Simulation summary

Crystal; Space group; System; Functional; Electron affinity [eV]
ordered Mg0.5Cd0.5S (11-20); R3m, rhombohedral; 6.1 Å thick; r2SCAN; 3.43
Sb2Se3; -; sheet; HSE06@PBE; 4.13
Pb4SnSeTe4; R3m; (11-20) surface, 6.8 Å film; PBEsol; 4.10
SrSnMoO6 (11-20); P312, trigonal; 8.0 Å thick; PBEsol; 5.62